CoFe2Ge (space group P4/mmm) was studied in r²SCAN (remark: doubtful; without LO-TO splitting), where its highest-frequency Γ mode without LO–TO splitting equals 279 1/cm. Within PET-OMat-S (machine-learned potential), Fe4Ir2GaSi (space group P-4m2) (remark: without LO-TO splitting) is found to have a highest-frequency Γ mode without LO–TO splitting of 299 1/cm. Within PET-MAD-S 1.6 (machine-learned potential), AgSrAs (space group Immm) (remark: without LO-TO splitting) is found to have a highest-frequency Γ mode without LO–TO splitting of 185 1/cm. Within SevenNet-0 (machine-learned potential), Ga6Al2Lu (space group P6/mmm) (remark: without LO-TO splitting) is found to have a highest-frequency Γ mode without LO–TO splitting of 175 1/cm. Li3PtPd8 (space group R-3m) was studied in PBEsol (remark: without LO-TO splitting), where its highest-frequency Γ mode without LO–TO splitting equals 316 1/cm. Li2ErLaSi2 (space group P-3m1) was studied in PET-OMat-S (machine-learned potential) (remark: without LO-TO splitting), where its highest-frequency Γ mode without LO–TO splitting equals 454 1/cm. ordered YSc0.5Al0.5N2 (space group I-4m2) was studied in PET-MAD-S 1.6 (machine-learned potential) (remark: without LO-TO splitting), where its highest-frequency Γ mode without LO–TO splitting equals 573 1/cm. Within PBEsol, HgKSe (space group C2/m) (on the lattice of KHgS) (remark: without LO-TO splitting) is found to have a highest-frequency Γ mode without LO–TO splitting of 177 1/cm.